DFT results

- BiCsO2 in C2/c, no. 15: r2SCAN meta-GGA mean voltage with Li down to 1.5 V 1.79 V, capacity for Li down to 1.5 V 287 mAh/g, change of volume with Li down to 1.5 V 51 %, share of the capacity that fully reducing Bi could supply 75 %
- Bi3O6Sc in R-3, no. 148: r2SCAN meta-GGA mean voltage with Li down to 1.5 V 1.94 V, capacity for Li down to 1.5 V 314 mAh/g, change of volume with Li down to 1.5 V 53 %, share of the capacity that fully reducing Bi could supply 100 %
- FeTiO3 in Cc: r²SCAN+U mean voltage with Li down to 1.5 V 2.15 V, capacity for Li down to 1.5 V 353 mAh/g, change of volume with Li down to 1.5 V 23 %, share of the capacity that fully reducing Fe could supply 100 %
- KO2Sn in P-1, no. 2: r2SCAN meta-GGA mean voltage with Li down to 1.5 V 1.72 V, capacity for Li down to 1.5 V 99 mAh/g, change of volume with Li down to 1.5 V 15 %, share of the capacity that fully reducing Sn could supply 100 %